Calculated properties

| Crystal | Symmetry | Case | Functional | Solution energy of Pd [eV] | Enthalpy of solution of Pd at saturation [eV] | Change in crystal volume on incorporating a single palladium impurity [Å3] |
|---|---|---|---|---|---|---|
| Fe2CoSn | F-43m | dilute Pd solute | r2SCAN | -1.09 | -0.08 | 5.4 |
| TaVB3 | #63 | dilute Pd impurity | r2SCAN | 1.01 | 1.25 | 2.8 |
| FeCo3 | #221 | dilute Pd impurity | r2SCAN | 0.22 | 0.29 | 4.3 |
| HfTa5C6 | C2/m | dilute Pd solute | r2SCAN | 3.40 | 3.78 | 1.0 |